Computed values

crystal  system  functional  remark  oxygen-17 quadrupolar coupling C_Q [MHz]
low-density amorphous structure of InGaZnO4 at 5.24 grams per cubic centimetre  O atom (bonded to 1 In and 2 Ga; 3.02 Å from the defect) at interstitial H (charge -1; as H on metal; nearest metals In at 1.8 Å, In at 1.9 Å, Zn at 2.6 Å, Ga at 2.8 Å and In at 3.4 Å)  HSE06 on r2SCAN geometries  such values missed their lab check; a learned potential made the glass; usually not the lowest form at this charge; includes a lasting rearrangement of the glass  4.85